Simulation summary

Compound	Symmetry	Functional	Volume [Å³ per atom]
Mn2OTe	P3m1	RPBE	20